First-principles data

With transition-state theory on RPBE//r²SCAN+rVV10, we obtain for the reaction O-Zr(C5H5)(NMe2)2* + H2O2 → O-Zr(C5H5)(NMe2)(OOH)* + HNMe2 (co-reactant's ligand exchange; following O-H* + ZrCp(NMe2)3 → O-Zr(C5H5)(NMe2)2* + HNMe2; the grafted Zr is bonded to one O of the surface) on hydroxylated α-cristobalite SiO2(101) (single silanols, 4.9 OH/nm²) (A_cell = 1.63 nm²) (remark: r2SCAN+rVV10 missed its lab check on barriers; a barrierless path may exist; a lower path may exist) a log10 of the pseudo-first-order rate constant (s⁻¹) for reaction of a free site with the gas at 1 Torr and 100 °C of -6.7, a log10 of the pseudo-first-order rate constant (s⁻¹) for reaction of a free site with the gas at 1 Torr and 200 °C of -5.2, a log10 of the pseudo-first-order rate constant (s⁻¹) for reaction of a free site with the gas at 1 Torr and 300 °C of -4.2 and a log10 of the pseudo-first-order rate constant (s⁻¹) for reaction of a free site with the gas at 1 Torr and 400 °C of -3.4.